DFT results

When polar orthorhombic (Pca21) HfO2 with Si on 6.25% of the cation sites ((001) film at 0% biaxial strain, one quasi-random Hf30Si2O64 cell, uniform polarization reversal through the tetragonal structure) is calculated with HSE06 on r2SCAN+rVV10 geometries (remark: not checked against measurements; the tetragonal structure is distorted), the switching barrier is 30.4 meV per formula unit.
When wurtzite Al0.75Sc0.25N alloyed with Ga at 16.7% of the cation sites ((0001) thin film, +1% epitaxial strain, one Al28Sc12Ga8N48 SQS supercell, lowest unconstrained path found for ferroelectric switching of 48 f.u.) is calculated with DFT (LDA) (remark: not checked against measurements), the switching barrier is 76.5 meV per formula unit.
When Y/F co-substituted polar orthorhombic HfO2, Y at 6.25% of the cation sublattice and F at 3.12% of the anion sublattice (no applied stress, one quasirandom Hf30Y2O62F2 supercell, lowest-energy route found for polarity inversion of 32 f.u., path unconstrained) is calculated with DFT (LDA) (remark: not checked against measurements), the switching barrier is 48.4 meV per formula unit.
We ran DFT (LDA) on polar orthorhombic ZrO2 (space group 29) with cation-site Ba at 3.12% and compensating O vacancies on 1.56% of the O sublattice ((001) thin film, -2% epitaxial strain, one Zr31BaO63 SQS supercell, lowest unconstrained path found for ferroelectric switching of 32 f.u.) (remark: not checked against measurements; the path passes a structure below both polar states) and found that its switching barrier is 27.5 meV per formula unit.
When wurtzite GaN alloyed with Sc at 25% of the cation sites ((0001) film with εxx = εyy = +2% in the film plane, one Ga36Sc12N48 SQS supercell, all dipoles reversed together via the layered hexagonal structure) is calculated with DFT (LDA) (remark: not checked against measurements), the switching barrier is 270.0 meV per formula unit and the energy of the reversed state relative to the start, with the dopants left in place is 2.4 meV per formula unit.
We ran r2SCAN+rVV10 on wurtzite GaN doped with 33.3% Sc on the cation sites, with the dopants aligned in continuous columns along the c axis (no applied stress, Ga32Sc16N48 supercell, polarization reversed uniformly by way of the layered hexagonal phase) (remark: not checked against measurements) and found that its switching barrier is 211.7 meV per formula unit and its energy of the reversed state relative to the start, with the dopants left in place is -0.1 meV per formula unit.
We ran DFT-r2SCAN on Y/F co-substituted polar orthorhombic HfO2, Y at 3.12% of the cation sublattice and F at 1.56% of the anion sublattice (stress-free, one SQS (Hf31YO63F), homogeneous switching, polar layers become spacers and spacers become polar) (remark: not checked against measurements; another path to the same state is lower) and found that its switching barrier is 69.9 meV per formula unit.
We ran DFT-PBEsol on wurtzite Al0.75Sc0.25N with 4.17% Mg on the cation sublattice and 4.17% O on the anion sublattice (zero external stress, single Al34Sc12Mg2N46O2 SQS cell, concerted ferroelectric switching via layered hexagonal geometry) (remark: not checked against measurements) and found that its switching barrier is 81.8 meV per formula unit and its energy of the reversed state relative to the start, with the dopants left in place is 8.7 meV per formula unit.
We ran DFT-r2SCAN on Pca2₁ Hf0.5Zr0.5O2 with 3.12% Ce on the cation sites (no applied stress, one quasirandom Zr16Hf15CeO64 supercell, lowest-energy route found for polarity inversion of 32 f.u., path unconstrained) (remark: not checked against measurements; its saddle is one of uniform reversal) and found that its switching barrier is 53.9 meV per formula unit.
When Pca21-phase ZrO2 doped with 6.25% Gd and 3.12% Ti (cation-site basis) and containing 1.56% compensating O vacancies (O-site basis) (cell relaxed to zero stress, single Zr29Gd2TiO63 SQS, all units switched together through Pbcm, oxygen penetrating the cation planes) is calculated with HSE06 on r2SCAN+rVV10 geometries (remark: not checked against measurements), the switching barrier is 147.8 meV per formula unit.
When polar orthorhombic (Pca21) ZrO2 with Bi on 6.25% of the cation sites and compensating vacancies on 1.56% of the O sites (stress-free, one quasi-random Zr30Bi2O63 cell, uniform polarization reversal through the tetragonal structure) is calculated with r2SCAN+rVV10 (remark: not checked against measurements), the switching barrier is 51.6 meV per formula unit, the energy of the reversed state relative to the start, with the dopants left in place is 41.7 meV per formula unit and the spontaneous polarization (half the charge switched along c) is 46.7 μC/cm².
We ran HSE06 on r2SCAN+rVV10 geometries on polar orthorhombic ZrO2 (space group 29) with cation-site Y at 6.25% and compensating O vacancies on 1.56% of the O sublattice ((111)-oriented film at 0% epitaxial strain, biaxial, one Zr30Y2O63 special quasirandom structure, uniform switching through the t-phase) (remark: not checked against measurements) and found that its switching barrier is 31.6 meV per formula unit.
When wurtzite ZnO alloyed with Mg at 16.7% of the cation sites ((0001) thin film, +2% epitaxial strain, one Zn40Mg8O48 SQS supercell, lowest unconstrained path found for ferroelectric switching of 48 f.u.) is calculated with HSE06 on r2SCAN+rVV10 geometries (remark: not checked against measurements), the switching barrier is 49.2 meV per formula unit.
When Pca2₁ ZrO2 with 12.5% Sn on the cation sites (no applied stress, one quasirandom Zr28Sn4O64 supercell, lowest-energy route found for polarity inversion of 32 f.u., path unconstrained) is calculated with HSE06 on r2SCAN+rVV10 geometries (remark: not checked against measurements; the saddle is unconfirmed), the switching barrier is 22.7 meV per formula unit.
When polar orthorhombic (Pca21) ZrO2 with Gd on 12.5% of the cation sites and Nb on 12.5% of the cation sites (no applied stress, one quasirandom Zr24Gd4Nb4O64 supercell, lowest-energy route found for polarity inversion of 32 f.u., path unconstrained) is calculated with HSE06 on r2SCAN+rVV10 geometries (remark: not checked against measurements; the saddle is unconfirmed), the switching barrier is 0.1 meV per formula unit.
We ran r2SCAN+rVV10 on polar orthorhombic ZrO2 (space group 29) with cation-site Yb at 12.5% and compensating O vacancies on 3.12% of the O sublattice (cell relaxed to zero stress, single Zr28Yb4O62 SQS, all units switched together via the tetragonal structure) (remark: not checked against measurements; the path passes a structure below both polar states) and found that its switching barrier is 8.2 meV per formula unit.